DFT results

Within Ziman's formula (on r²SCAN's electron-phonon coupling, with PBEsol's spin-orbit correction), ZrTe3 in P21/m is found to have a (1/ρ)(dρ/dT) of the phonon-limited resistivity at 300 K in r2SCAN with any SOC correction of 0.348 % per K.
Hf2ReAg in P4/mmm was studied in Ziman's formula (on r²SCAN's electron-phonon coupling, with PBEsol's spin-orbit correction), where its (1/ρ)(dρ/dT) of the phonon-limited resistivity at 300 K in r2SCAN with any SOC correction equals 0.348 % per K.
Within Ziman's formula (on r²SCAN's electron-phonon coupling, with PBEsol's spin-orbit correction), TiSb2 in I4/mcm is found to have a (1/ρ)(dρ/dT) of the phonon-limited resistivity at 300 K in r2SCAN with any SOC correction of 0.363 % per K.
Pt8Zn in I4/mmm was studied in Ziman's formula (on r²SCAN's electron-phonon coupling, with PBEsol's spin-orbit correction), where its (1/ρ)(dρ/dT) of the phonon-limited resistivity at 300 K in r2SCAN with any SOC correction equals 0.348 % per K.
Within Ziman's formula (on r²SCAN's electron-phonon coupling, with PBEsol's spin-orbit correction), NbNi4Au in F-43m is found to have a (1/ρ)(dρ/dT) of the phonon-limited resistivity at 300 K in r2SCAN with any SOC correction of 0.370 % per K.
Sc4Bi3Se in Cmmm was studied in Ziman's formula (on r²SCAN's electron-phonon coupling, with PBEsol's spin-orbit correction), where its (1/ρ)(dρ/dT) of the phonon-limited resistivity at 300 K in r2SCAN with any SOC correction equals 0.359 % per K.
CsAuCd2 in R3m was studied in Ziman's formula (on r²SCAN's electron-phonon coupling, with PBEsol's spin-orbit correction), where its (1/ρ)(dρ/dT) of the phonon-limited resistivity at 300 K in r2SCAN with any SOC correction equals 0.338 % per K.
Ti2NbBi in P4/mmm was studied in Ziman's formula (on r²SCAN's electron-phonon coupling, with PBEsol's spin-orbit correction), where its (1/ρ)(dρ/dT) of the phonon-limited resistivity at 300 K in r2SCAN with any SOC correction equals 0.373 % per K.
Hf3NiN in Cmcm was studied in Ziman's formula (on r²SCAN's electron-phonon coupling, with PBEsol's spin-orbit correction), where its (1/ρ)(dρ/dT) of the phonon-limited resistivity at 300 K in r2SCAN with any SOC correction equals 0.374 % per K.